DFT results

Crystal	Space group	Case	Method	Remark	Result
BK₂LiO₃	C2	neutral V_K defect (14-fold site), 28-atom supercell	PBEsol	-	M_tot per cell 1 μB; largest on-site spin moment 0.106 μB
AsF₆NaRb₂	Fm3̄m	neutral V_Na defect, 40-atom supercell	r2SCAN	-	M_tot per cell 1 μB; largest on-site spin moment 0.084 μB
Ba₂O₈Zr₃	C2/m	neutral Liᵢ defect, 26-atom supercell	HSE06	doubtful	M_tot per cell 0.500 μB; largest on-site spin moment 0.091 μB
ilmenite-type ZnSiO3	R-3	Ru substituting for Si, 1 in 8	MVS	-	M_tot per cell 2.01 μB; largest on-site spin moment 1.561 μB
wurtzite OZn	P6₃mc	Rh_Zn defect, 1 of 18 replaced	optPBE-vdW	-	M_tot per cell 3.074 μB; largest on-site spin moment 2.104 μB
F₅GaTi	C2/c	Sc_Ti defect, 1 of 4 replaced	LDA	-	M_tot per cell 0.999 μB; largest on-site spin moment 0.350 μB
C₄Hf₂SiTi	P3m1	Ta_Ti defect, 1 of 4 replaced	r²SCAN+D3(BJ)	doubtful	M_tot per cell 0.250 μB; largest on-site spin moment 0.011 μB
Ag₂GeMnS₄	I4̄	neutral Cuᵢ defect, 32-atom supercell	PBEsol	doubtful	M_tot per cell 0.333 μB; largest on-site spin moment 3.909 μB
ilmenite-type GeO₃Zn	R3̄	Ag_Ge defect, 1 of 8 replaced	r2SCAN	-	M_tot per cell 1 μB; largest on-site spin moment 0.384 μB
Cl₄Os	Cmmm	neutral V_Cl defect (1-fold site), 30-atom supercell	r²SCAN-L	-	M_tot per cell 1 μB; largest on-site spin moment 1.334 μB
NbTe4	C2/c	Co substituting for Nb, 1 in 6	r2SCAN	doubtful: the moment doesn't fit the electron count, so bands are partly filled on this k-mesh	M_tot per cell 3.218 μB; largest on-site spin moment 2.059 μB
spinel CdCr₂S₄	Fd3̄m	P_S defect, x_P = 6.25%	PBEsol	-	M_tot per cell 23 μB; largest on-site spin moment 2.862 μB
WMoSSe3	R3m	F substituting for S, 1 in 4	r²SCAN+D3(BJ)-ATM	doubtful	M_tot per cell 0.125 μB; largest on-site spin moment 0.043 μB
AsNbO₄	P2₁	neutral V_As defect, 24-atom supercell	TASK	-	M_tot per cell 1 μB; largest on-site spin moment 0.271 μB
Ga3AlN4	I-42m	neutral Al vacancy, 32-atom cell	PBEsol	doubtful	M_tot per cell 0.497 μB; largest on-site spin moment 0.094 μB
Ba₄GeSi	R3̄m	neutral V_Ba defect (next to 3 Ge and 1 Si), 24-atom supercell	r²SCAN+D3(BJ)-ATM	doubtful: the moment doesn't fit the electron count, so bands are partly filled on this k-mesh	M_tot per cell 0.663 μB; largest on-site spin moment 0.071 μB
S₃TeW₂	-	vanadium substitutional on W (next to 5 S and 1 Te) in a sheet, 1 of 12 replaced	r2SCAN	-	M_tot per cell 1 μB; largest on-site spin moment 0.654 μB
Al₆AsP₅	C222	Ge_Al defect (next to 4 P), x_Ge = 4.17%	PBEsol	doubtful	M_tot per cell 0.225 μB; largest on-site spin moment 0.027 μB
Fe₈Mo₃W	P3m1	neutral V_Mo defect (next to 12 Fe, 3 Mo and 1 W), 36-atom supercell	PBEsol	doubtful: a reported test of magnetic order or of stability may not show what is said of it	M_tot per cell 11.66 μB
orthorhombic CuGeO₃	Pmma	Ag_Ge defect, 1 of 8 replaced	rev-vdW-DF2+U	not the ground state	M_tot per cell 5 μB; largest on-site spin moment 0.688 μB
CoNiZnGe	F-43m	neutral Zn vacancy, 32-atom cell	PBEsol	doubtful	M_tot per cell 5.739 μB
CuMnNaSe₂	Cm	Pb_Cu defect, 1 of 6 replaced	r2SCAN	-	M_tot per cell 1 μB; largest on-site spin moment 4.339 μB
F₈NiY₂	C2/m	neutral Xeᵢ defect, 33-atom supercell	r²SCAN+rVV10	-	M_tot per cell 6 μB; largest on-site spin moment 1.754 μB
S₄Te₃Zn₇	R3m	neutral Cuᵢ defect, 42-atom supercell	PBEsol	doubtful	M_tot per cell 0.434 μB; largest on-site spin moment 0.064 μB
CaGa2SiN4	I-42m	neutral N interstitial, 32-atom cell	MGGAC	-	M_tot per cell 1 μB; largest on-site spin moment 0.443 μB
CaPdSeO6	P312	neutral H interstitial, 27-atom cell	AM05	-	M_tot per cell 1 μB; largest on-site spin moment 0.544 μB
In3Ga2AlP6	Pm	neutral P vacancy (site 1 of 6), 24-atom cell	PBEsol+D3(BJ)	doubtful: the moment doesn't fit the electron count, so bands are partly filled on this k-mesh	M_tot per cell 0.555 μB; largest on-site spin moment 0.050 μB
Br₁₂NiSc₇	R3̄	neutral V_Sc defect (next to 6 Br), 40-atom supercell	r²SCAN+rVV10	-	M_tot per cell 1 μB; largest on-site spin moment 0.047 μB
CdS₇Zn₆	C2	neutral V_Zn defect (site 3 of 3), 28-atom supercell	PBEsol	doubtful	M_tot per cell 0.245 μB; largest on-site spin moment 0.053 μB
SZn	P3m1	Ir_Zn defect (site 5 of 8), 1 of 24 replaced	r2SCAN	-	M_tot per cell 3 μB
tetragonal O₃SrTi	-	Na_Sr defect, 1 of 8 replaced	PBEsol	doubtful	M_tot per cell 0.400 μB; largest on-site spin moment 0.023 μB
F₅Li₃OV	P1	Sc_V defect, 1 of 4 replaced	r2SCAN	-	M_tot per cell 2 μB; largest on-site spin moment 0.610 μB